Computed values

HSE06 predicts that ErCu3S3 (R-3) (remark: 4f moments left out) has a magnetic moment per atom of 0.0 μB per atom.
r²SCAN predicts that Zr2TiN (P63/mmc) has a ρ of 6.03 g/cm^3, an energy above the convex hull of competing phases of 157 meV/atom, an atomisation energy per atom of 6.12 eV/atom and a DOS at the Fermi level of 0.74 per eV per atom.
r²SCAN gives Gd2Te5 (Cmcm, No. 63) an E_f of -1.2 eV/atom.
r²SCAN gives the (211) surface of ScCu4Ag (F-43m) a specific surface energy of 1.7 J m⁻².
r²SCAN predicts that BaAl2Ti2O8(10-1) surface (C2/c, No. 15) has a specific surface energy of 1.0 J m⁻².
r2SCAN+rVV10 predicts that SiAs4Se8 (P-1, No. 2) has a magnetic moment per atom of 0.0 μB per atom.
r²SCAN gives CsTbS2 (P63/mmc, No. 194) an E_f of -2.2 eV/atom.
r²SCAN predicts that K2Nb3F9(001) surface (P-1, No. 2) has an ionization potential (IP) of 4.0 eV.